Computed values

- trigonal rubidium sodium platinum fluoride (RbNaPtF6) in P312: PBEsol calculated widest gap near the Fermi level 2.746 eV, calculated gap between filled and empty levels 2.746 eV
- tetragonal strontium nickel germanide (SrNi2Ge2) in I4/mmm: PBEsol formation energy -0.55 eV/atom
- triclinic Ca-Zn-Bi compound Ca2Zn2Bi3 in P-1, neutral interstitial Bi, 28-atom cell: r2SCAN density of states within about 0.4 eV of the Fermi level 0.209 states/eV per atom
- Cs2RbCr3Se6 in Cm: PBEsol calculated band gap 0.91 eV
- beta-barium orthotitanate: GW (G0W0 from r²SCAN) calculated widest gap near the Fermi level 5.945 eV, calculated gap between filled and empty levels 5.945 eV
- (010)-oriented orthorhombic In2CrTeO8 surface in Cmmm, 6.9 Å film: MS0 ionization energy 7.22 eV
- cubic Pt-Ag compound PtAg3 in Pm-3m: PBEsol volume 16.1 Å³/atom
- monoclinic Zr3Ir2NiZn2Ga in Cm, neutral antisite Ni on the Zn sublattice, 27-atom cell, from the pure elements: MACE-MPA-0 (machine-learned potential) formation energy 0.49 eV